First-principles data

Formula & Symmetry & Method & Calculated electronic band gap [eV] \\
\hline
barium tin fluoride (Ba4SnF10) & No. 87 & hybrid DFT (HSE06) & 6.00 \\
Ca4Rh3 intermetallic & No. 15 & DFT (r2SCAN) & 0.00 \\
Cs3Ag(SeO4)2 & No. 164 & hybrid DFT (HSE06) & 4.43 \\
Li2NiP2O7 & No. 4 & r2SCAN+U & 4.60 \\
BaPd2Pt intermetallic & No. 166 & DFT (r2SCAN) & 0.00 \\
yttrium indium gallium iodide (YIn2GaI6) & No. 146 & r2SCAN+rVV10 & 2.52 \\
C18H15ClN2O2S & P-1 & r2SCAN+rVV10 & 3.10 \\
NaTiCl2F2 & No. 15 & hybrid DFT (HSE06) & 3.45 \\